Calculated properties

Formula	Space group	Case	Theory	Remark	Interatomic distance of the most elongated Sb-Te neighbor pair at 20% strain in tension [Å]	Interatomic distance of the most elongated Sb-Te neighbor pair at 22.5% strain in tension [Å]	Interatomic distance of the most elongated Sb-Te neighbor pair at 24.2% strain in tension [Å]	Interatomic distance of the most elongated Sb-Te neighbor pair at 25% strain in tension [Å]	Interatomic distance of the most elongated Sb-Te neighbor pair at 25.6% strain in tension [Å]	Interatomic distance of the most elongated Sb-Te neighbor pair at 26.2% strain in tension [Å]
rhombohedral Sb2Te3 (antimony telluride)	R-3m, no. 166	tetradymite structure, tensile loading in the [2-1-10] direction, all other stress components relaxed to zero	r²SCAN+rVV10	past the first instability in r2SCAN+rVV10	3.301	3.329	3.348	3.353	3.359	3.363